We ran r2SCAN+rVV10 on a (0001)-oriented surface of 1T-germanium disulphide and found that its ionization potential is 6.70 eV.